Calculated properties

crystal	system	theory	remark	log10 of the pre-exponential factor for the reaction from the adsorbed state in s⁻¹ at 250 °C	log10 of the surface reaction rate constant relative to the adsorbed state, k in s⁻¹, T = 250 °C
a-HfO2 (6.7 OH/nm²)	reaction O-[C3H9Si]* + Hf(OtBu)4 → O-Hf(OtBu)3* + [C3H9Si]OtBu (Hf(OtBu)4 = tetrakis(tert-butoxo)hafnium) at a full inhibitor layer of (dimethylamino)trimethylsilane (bound by SiMe3(NMe2) + H* → SiC3H9* + C2H7N; 2.5 per nm²), 1.19 nm² supercell, gas pressure 10 Pa	transition-state theory on r2SCAN+rVV10	not checked against measurements; crowded by its periodic images; one patch of a glass that a learned potential made; with estimated vibrations	8.8	-10.5
amorphous Si3N4 with 4.3 NH2 and 4.3 NH per nm²	reaction N-H* + SiH2(NEt2)2 → N-SiH(NEt2)2* + H2 (SiH2(NEt2)2 = bis(diethylamino)silane), 2.33 nm² cell, gas at 10 Pa	transition-state theory on r2SCAN+rVV10	this method missed its lab check on sticking probabilities; its edge-sharing tetrahedra may be unusually reactive; one patch of a glass that a learned potential made; the slab has a lower form; with estimated vibrations	12.1	-1.1
a-SiO2 (4.1 OH/nm²)	reaction OH* + APTES → C9H22NO3Si* + H2O (APTES = (3-aminopropyl)triethoxysilane), 1.45 nm² supercell, gas pressure 10 Pa	transition-state theory on r2SCAN+rVV10	this method missed its lab check on sticking probabilities; a lower path may exist; one patch of a glass that a learned potential made; the slab has a lower form; with estimated vibrations	12.9	-3.1
pristine W(110)	reaction [C5H7O2]* + Mo(NMe2)4 → NMe2* + [C5H7O2]Mo(NMe2)3* (Mo(NMe2)4 = tetrakis(dimethylamido)molybdenum) at a full inhibitor layer of acetylacetone (enol) (bound by Hacac → C5H7O2* + ½ H2; 2.7 per nm²), 1.48 nm² supercell, gas pressure 10 Pa	transition-state theory on r2SCAN+rVV10	not checked against measurements; from a constrained structure, not a true saddle; with estimated vibrations	8.6	-32.7